Simulation summary

* indium nitride: r²SCAN+rVV10 density 6.92 g/cm³, energy above competing phases -127 meV/atom, cohesive energy 3.87 eV/atom [measured: density 6.88 g/cm³ (wurtzite, 300 K), cohesive energy 3.86 eV per atom (heats of formation)]
* Zr2HgPbN (P-3m1, no. 164): r²SCAN density 9.90 g/cm³, cohesive energy 4.77 eV/atom, states at Fermi level 0.274 per eV per atom
* rhombohedral lanthanum aluminum fluoride LaAlF$_{6}$ (R-3, #148): r²SCAN+rVV10 density 5.20 g/cm³, energy above competing phases 31 meV/atom, cohesive energy 5.86 eV/atom
* rhombohedral sodium yttrium telluride NaYTe$_{2}$ (R-3m, #166): r²SCAN+rVV10 density 4.87 g/cm³, energy above competing phases -111 meV/atom, cohesive energy 4.19 eV/atom